Computed values

With LAK + Landauer transport, we obtain for sulfur at a Σ7 (321)[-111] symmetrical tilt grain boundary in body-centered cubic molybdenum (interstitial solute, areal density 1.08 nm⁻²) (remark: the same calculation in r2SCAN missed its lab check on pure metals' clean boundaries; may not be converged) an added area-specific resistance vs. the undoped boundary of 0.045 fΩ m², a RA of 0.847 fΩ m², a mean electron reflection probability of 49.3 % and an areal Landauer conductance of 0.5817 ×10¹⁵ S/m².
With PBEsol + Landauer transport, we obtain for RuAl (CsCl-type) Σ9[1-10](221) STGB with Si on Al sites (solute concentration per unit boundary area: 1.25 nm⁻²) (remark: the same calculation in r2SCAN missed its lab check on pure metals' clean boundaries; may not be converged) an added area-specific resistance vs. the undoped boundary of -0.021 fΩ m², a RA of 0.798 fΩ m², a mean electron reflection probability of 52.4 % and an areal Landauer conductance of 0.6564 ×10¹⁵ S/m².
With r²SCAN + Landauer transport, we obtain for the fcc Rh Σ9 (221)[1-10] symmetrical tilt grain boundary containing Cu (dopant on Rh site, 1.15 dopant atoms/nm²) (remark: this method missed its lab check on pure metals' clean boundaries; may not be converged) an added area-specific resistance vs. the undoped boundary of 0.048 fΩ m², a RA of 0.452 fΩ m², a mean electron reflection probability of 50.5 % and an areal Landauer conductance of 1.117 ×10¹⁵ S/m².
With PBEsol + Landauer transport, we obtain for F at the (11-21)[1-100] symmetric tilt grain boundary in hcp Ru (substituting for Ru, 2.39 solute atoms per nm²) (remark: the same calculation in r2SCAN missed its lab check on pure metals' clean boundaries; the solute changed the boundary's structure) an added area-specific resistance vs. the undoped boundary of 0.217 fΩ m², a RA of 0.615 fΩ m², a mean electron reflection probability of 49.0 % and an areal Landauer conductance of 0.7963 ×10¹⁵ S/m².